Simulation summary

r2SCAN+rVV10 predicts that HfPoSe4 (P2/m) has an average Hf Bader charge of 2.10 e, an average Po Bader charge of 1.18 e and an average Se Bader charge of -0.82 e. r2SCAN predicts that trigonal Mg<sub>3</sub>NbCo<sub>8</sub> (#156) has an average Mg Bader charge of 1.58 e, an average Nb Bader charge of 0.88 e and an average Co Bader charge of -0.70 e. r2SCAN predicts that Li2Sr2Nb4O13 (I4/mmm) has a DOS effective mass m<sub>d</sub>* of the conduction band of 1.2 m₀, an effective conduction band density of states (300 K) of 3.1e+19 cm⁻³, a spacing of the two lowest CBs of 0.00 eV, a hole effective mass m<sub>h</sub>* of 3.6 m₀, a m<sub>dh</sub>* of 5.7 m₀ and a VB effective density of states at 300 K of 3.4e+20 cm⁻³. r2SCAN+U+rVV10 gives RbNiInCl6 (P312) a local magnetic moment on Ni of 1.69 Bohr magnetons and a local magnetic moment on Cl of 0.04 Bohr magnetons. r2SCAN+U+rVV10 gives monoclinic Mn<sub>3</sub>Cl<sub>7</sub>F (#8) an electronic DOS at the Fermi energy of 0.063 per eV per atom. r2SCAN predicts that rhombohedral Ba<sub>3</sub>Pd<sub>2</sub>Ag (#167) has a Re(ε) at 633 nm of -1.3 and an ε<sub>2</sub> at 633 nm of 8.2. r2SCAN predicts that the 237Np Mössbauer effect in monoclinic Cs<sub>2</sub>NpBr<sub>4</sub>F<sub>2</sub> (#12) has a Np isomer shift relative to NpAl<sub>2</sub> of -5 mm/s. r2SCAN gives orthorhombic Pt<sub>6</sub>Cu<sub>5</sub>Sn (#65) an average volume of platinum atoms by Bader partitioning of 17.4 Å³, an average volume of copper atoms by Bader partitioning of 10.3 Å³ and an average volume of tin atoms by Bader partitioning of 13.3 Å³. r2SCAN predicts that Zn2Sn3O8 (C2/m) has a bandgap pressure coefficient α<sub>P</sub> of 34.6 meV/GPa, a calculated derivative of the band gap with respect to ln V of -4.40 eV, a calculated slope of the minimum direct gap vs. ln(V/V<sub>0</sub>) of -3.93 eV and a bulk modulus of 127 GPa. r2SCAN predicts that monoclinic NaLi<sub>3</sub>Th<sub>2</sub>Se<sub>6</sub> (#12) has a DOS effective mass m<sub>d</sub>* of the conduction band of 1.3 m₀, an effective conduction band density of states (300 K) of 3.7e+19 cm⁻³, a spacing of the two lowest CBs of 0.39 eV, a hole effective mass m<sub>h</sub>* of 1.1 m₀, a m<sub>dh</sub>* of 3.3 m₀ and a VB effective density of states at 300 K of 1.5e+20 cm⁻³. r2SCAN predicts that trigonal Sc<sub>9</sub>Sn<sub>3</sub>C<sub>2</sub> (#164) has a ρλ figure of merit along the worst transport axis of 40.8 ×10⁻¹⁶ Ω m² and a spin polarization P of the electric current of -14 %. r2SCAN gives monoclinic Y<sub>4</sub>ZnSe<sub>2</sub>S (#10) an electronic DOS at the Fermi energy of 0.33 per eV per atom.